Within rev-vdW-DF2, Pt3SSe5 (space group P3m1, trigonal) is found to have a volume of 20.9 Å³/atom.